First-principles data

At the rev-vdW-DF2//r2SCAN+rVV10 level, the reaction [C4H7O2]* + HfCl4 → Cl* + [C4H7O2]HfCl3* at a full inhibitor layer of butanoic acid (bound by nPrCOOH → C4H7O2* + ½ H2; 6.1 per nm²), less one molecule per cell, on clean (111) facet of Cu (1.48 nm² supercell) (remark: not checked against measurements; the top may be a constrained point on the way into the layer) shows a transition-state energy (relative to the separated reactants) of 0.82 eV.
At the ωB97M-V//r2SCAN+rVV10 level, the reaction O-H* + Hf(NMe2)4 → O-Hf(NMe2)3* + HNMe2 (Hf(NMe2)4 = tetrakis(dimethylamido)hafnium) at a full inhibitor layer of HCOOH (bound by HCOOH + OH* → CHO2* + H2O; 6.7 per nm²), less one molecule per cell, on amorphous HfO2 surface with an OH density of 6.7 nm⁻² (1.19 nm² supercell) (remark: not checked against measurements; a lower path may exist; an unconfirmed saddle; one patch of a glass that a learned potential made; other bonds change too; the inhibitors move aside, over an unknown barrier) shows a transition-state energy (relative to the separated reactants) of -1.19 eV and an activation barrier (from the adsorbed state) of 0.18 eV.
According to rev-vdW-DF2//r2SCAN+rVV10, the reaction [C6H6N]* + HfCp2Me2 → Me* + [C6H6N]Hf(C5H5)2Me* (HfCp2Me2 = bis(cyclopentadienyl)dimethylhafnium) at a full inhibitor layer of aniline (bound by aniline → C6H6N* + ½ H2; 1.9 per nm²), less one molecule per cell, on bare Ru(0001) (1.57 nm² cell) (remark: not checked against measurements; from a constrained structure, not a true saddle) has a transition-state energy (relative to the separated reactants) of -0.59 eV and an activation barrier (from the adsorbed state) of 0.72 eV.
At the r2SCAN+rVV10 level, the reaction [C4H9S]* + Ta(NMe2)5 → NMe2* + [C4H9S]Ta(NMe2)4 (Ta(NMe2)5 = pentakis(dimethylamido)tantalum) at a full inhibitor layer of butanethiol (bound by BuSH → C4H9S* + ½ H2; 6.1 per nm²) on clean (110) facet of W (1.48 nm² supercell) (remark: not checked against measurements; a surface atom is drawn up, over an unknown barrier; an inhibitor lifts off the surface, over an unknown barrier; from a constrained structure, not a true saddle) shows a transition-state energy (relative to the separated reactants) of 9.53 eV and an activation barrier (from the adsorbed state) of 10.08 eV.
At the rev-vdW-DF2//r2SCAN+rVV10 level, the reaction Ru(EtCp)2 → C14H17Ru* + H* (by C-H scission, on the surface's metal atoms; Ru(EtCp)2 = bis(ethylcyclopentadienyl)ruthenium) at a full inhibitor layer of diethyl disulfide (bound by Et2S2 → 2 C2H5S*; 2.8 per nm²) on clean TiN (100) facet (1.78 nm² supercell) (remark: not checked against measurements; from a constrained structure, not a true saddle; its electronic state is in doubt) shows a transition-state energy (relative to the separated reactants) of 2.41 eV, an activation barrier (from the adsorbed state) of 2.97 eV and a shift of the transition-state energy by the inhibitor (inhibited less uninhibited surface, each at its best site) of 1.93 eV.
According to ωB97M-V//r2SCAN+rVV10, the reaction O-H* + GaMe3 → O-GaMe2* + CH4 (GaMe3 = trimethylgallium) at a full inhibitor layer of (dimethylamino)trimethylsilane (bound by SiMe3(NMe2) + H* → SiC3H9* + C2H7N; 2.8 per nm²) on amorphous SiO2 with 4.1 OH per nm² (1.45 nm² cell) (remark: not checked against measurements; one patch of a glass that a learned potential made; the slab has a lower form) has a transition-state energy (relative to the separated reactants) of 1.01 eV, an activation barrier (from the adsorbed state) of 1.63 eV, a shift of the transition-state energy by the inhibitor (inhibited less uninhibited surface, each at its best site) of 1.23 eV, a reaction energy (from the separated reactants to the adsorbed products) of -0.79 eV and a reaction energy (from the separated reactants to the separated products) of -1.09 eV.
At the r2SCAN+rVV10 level, the reaction GaCl3 → GaCl2* + Cl* at a full inhibitor layer of aniline (bound by aniline + OH* → C6H6N* + H2O; 4.5 per nm²) on amorphous Al2O3 with 7.2 OH per nm² (1.11 nm² cell) (remark: not checked against measurements; one patch of a glass that a learned potential made; the slab has a lower form) shows a transition-state energy (relative to the separated reactants) of 0.43 eV, an activation barrier (from the adsorbed state) of 1.08 eV and a shift of the transition-state energy by the inhibitor (inhibited less uninhibited surface, each at its best site) of 2.25 eV.